DFT results

Crystal & Symmetry & Method & Result \\
\hline
vanadium selenide VSe$_2$ & Pnnm, no. 58 & HSE06 hybrid DFT & theoretical least direct gap 1.64 eV \\
LaMnSi3 & I4mm & SCAN & largest atomic moment 2.39 μB; magnetisation 0.00 T; size of the spin polarisation at Fermi level 0.00 %; lead of parallel spins over the best other order -23 meV per magnetic atom \\